CuZn3S4 (#121)
functional: r2SCAN
formation energy per atom: -0.75 eV per atom

WAs2Te2 (#156)
functional: r2SCAN+rVV10
formation energy per atom: -0.04 eV per atom

BiAl2O3F3 (Pnma)
functional: r2SCAN+D4
formation energy per atom: -2.96 eV per atom

InPaO4 (#15)
functional: r2SCAN
formation energy per atom: -3.01 eV per atom

NaCrGe2O6 (C2/c)
functional: r2SCAN+U
formation energy per atom: -2.09 eV per atom

V9CoAl2 (#165)
functional: r2SCAN
formation energy per atom: -0.16 eV per atom

RbMgBi (#129)
functional: r2SCAN
formation energy per atom: -0.62 eV per atom

Ni3RhPt2 (#10)
functional: r2SCAN
formation energy per atom: -0.07 eV per atom

Ag3Al5S9 (P1)
functional: r2SCAN
formation energy per atom: -0.95 eV per atom

Li15CuAl16O32 (#156)
functional: HSE06
formation energy per atom: -2.77 eV per atom

KBiO3 (#182)
functional: r2SCAN+rVV10
formation energy per atom: -1.33 eV per atom

CuZn5S5I (#26)
functional: r2SCAN+rVV10
formation energy per atom: -0.81 eV per atom